First-principles data

| compound | space group | case | functional | remark | result |
|---|---|---|---|---|---|
| KAlTe2 | P42/m | -3% biaxial strain in the (001) plane | mBJ | - | hole effective mass (harmonic mean over directions) 1.062 m_e |
| Sn3P4 | P-43m | +0.8% biaxial strain in the (111) plane | mBJ | - | hole effective mass (harmonic mean over directions) 0.389 m_e; 50th-percentile optical transition energy 4.000 eV |
| CH4N2Te | Pnma | - | rVV10 | doubtful | hole effective mass (harmonic mean over directions) 1.617 m_e |
| PbCd3S4 | Pm | - | LAK | - | hole effective mass (harmonic mean over directions) 0.922 m_e |
| Ti3Ni3PtAs4 | Cm | - | BEEF-vdW | - | hole effective mass (harmonic mean over directions) 1.327 m_e |
| Pb2H2Cl4 | P21/c | - | rev-vdW-DF2 | - | hole effective mass (harmonic mean over directions) 1.177 m_e |
| C6Cl2N4S2 | P21/c | at 6 GPa | r2SCAN+D3(BJ) | - | hole effective mass (harmonic mean over directions) 2.297 m_e |
| Ca2Al2O5 | Immm | on the lattice of Sr2Al2O5 | LDA | - | hole effective mass (harmonic mean over directions) 1.651 m_e |
| Na2SrSe2 | P-3m1 | +2% biaxial strain in the (11-20) plane | r²SCAN | - | hole effective mass (harmonic mean over directions) 0.717 m_e; strain energy E_s 4.198 meV/atom; mean in-plane stress (negative in compression) 1.259 GPa |
| InSiTe3 | - | free-standing 2D crystal, +3% biaxial strain in its plane | GLLB-SC | - | hole effective mass (harmonic mean over directions) 0.413 m_e |
| Y6O6TeS2 | P-31m | - | PBEsol+SOC | - | hole effective mass (harmonic mean over directions) 0.625 m_e |
| RbBrCl2 | R-3m | +2% biaxial strain in the (0001) plane, other dimensions held | r²SCAN | doubtful | hole effective mass (harmonic mean over directions) 2.163 m_e |